tetragonal PdIn<sub>2</sub> (I4/mcm) was studied in DFT-HSE06, where its mean density of states in a window of roughly ±0.4 eV centred on E<sub>F</sub> equals 0.326 states/eV per atom and its maximum zone-centre vibrational frequency of the computational cell equals 192.1 cm⁻¹.
Within DFT-PBEsol, orthorhombic V<sub>4</sub>CdO<sub>10</sub> (Amm2) (uniaxially strained by +0.75% along [001]) is found to have a mean density of states in a window of roughly ±0.4 eV centred on E<sub>F</sub> of 0.244 states/eV per atom, a spin polarization P close to the Fermi level of 83.23 %, a largest local spin magnetic moment μ<sub>spin</sub> of 0.546 Bohr magnetons, an energy difference ΔE with respect to the unstrained lattice of 0.117 meV/atom and a σ (uniaxial, tension positive) of 0.380 GPa.
Within DFT (LDA), trigonal MoVSeTe<sub>3</sub> (P3m1) is found to have a mean density of states in a window of roughly ±0.4 eV centred on E<sub>F</sub> of 0.401 states/eV per atom, a spin polarization P close to the Fermi level of -17.17 % and a largest local spin magnetic moment μ<sub>spin</sub> of 0.888 Bohr magnetons.
Within DFT-PBEsol, tetragonal TiFeN (P4/nmm) (udud magnetic order) is found to have a mean density of states in a window of roughly ±0.4 eV centred on E<sub>F</sub> of 0.995 states/eV per atom, a largest local spin magnetic moment μ<sub>spin</sub> of 1.202 Bohr magnetons and an energy referenced to the calculation started from parallel spins of 232.5 meV per Fe atom.
orthorhombic Ta<sub>2</sub>Ni<sub>3</sub>PdAu<sub>2</sub> (C222) was studied in DFT-PBEsol, where its mean density of states in a window of roughly ±0.4 eV centred on E<sub>F</sub> equals 0.721 states/eV per atom.
CoNiSi4 (Pmmn) (-3% biaxial strain in the (100) plane) was studied in LAK, where its mean density of states in a window of roughly ±0.4 eV centred on E<sub>F</sub> equals 0.172 states/eV per atom.
Within MGGAC, HfTaW2O8 (C2/m) (remark: doubtful: the cells may be in different spin or electronic states, so their differences needn't come from the stated change) is found to have a mean density of states in a window of roughly ±0.4 eV centred on E<sub>F</sub> of 0.545 states/eV per atom.
tetragonal Ti<sub>6</sub>CrWFe<sub>4</sub> (I4/mmm) was studied in mBEEF, where its mean density of states in a window of roughly ±0.4 eV centred on E<sub>F</sub> equals 0.725 states/eV per atom.
Sr3In2O4Te2 (R-3m) (at 6 GPa) was studied in OFR2, where its mean density of states in a window of roughly ±0.4 eV centred on E<sub>F</sub> equals 0.278 states/eV per atom.
Within MS0, rhombohedral In<sub>4</sub>SbAs<sub>3</sub>Ge<sub>4</sub>S<sub>4</sub> (R3m) (with the lattice vectors of In<sub>4</sub>SbAs<sub>3</sub>Sn<sub>4</sub>S<sub>4</sub>) is found to have a mean density of states in a window of roughly ±0.4 eV centred on E<sub>F</sub> of 0.091 states/eV per atom.
Within DFT-PBEsol, L10 PdAu (remark: doubtful) is found to have a mean density of states in a window of roughly ±0.4 eV centred on E<sub>F</sub> of 0.948 states/eV per atom.
monoclinic Ti<sub>8</sub>C<sub>2</sub>N<sub>3</sub> (C2/m) (P = 3 GPa) was studied in DFT-PBEsol, where its mean density of states in a window of roughly ±0.4 eV centred on E<sub>F</sub> equals 0.495 states/eV per atom.
Within DFT-PBEsol, Au3TaSe4 (Ima2) is found to have a mean density of states in a window of roughly ±0.4 eV centred on E<sub>F</sub> of 0.381 states/eV per atom and an energy difference ΔE with respect to the P-43m ordered configuration of 148.9 meV/atom.
C4N5S3 (P-1) (-1% uniaxial strain along [010]) was studied in rVV10, where its mean density of states in a window of roughly ±0.4 eV centred on E<sub>F</sub> equals 0.186 states/eV per atom, its energy difference ΔE with respect to the unstrained lattice equals 0.118 meV/atom and its σ (uniaxial, tension positive) equals -0.217 GPa.
Within AM05, CrCuBaAs2 (I-4m2) (all spins aligned parallel) is found to have a mean density of states in a window of roughly ±0.4 eV centred on E<sub>F</sub> of 0.490 states/eV per atom, a spin polarization P close to the Fermi level of 71.82 % and a largest local spin magnetic moment μ<sub>spin</sub> of 2.612 Bohr magnetons.
Within DFT-r2SCAN, rhombohedral Mg<sub>3</sub>CdPbO<sub>6</sub> (R3m) is found to have a mean density of states in a window of roughly ±0.4 eV centred on E<sub>F</sub> of 0.377 states/eV per atom.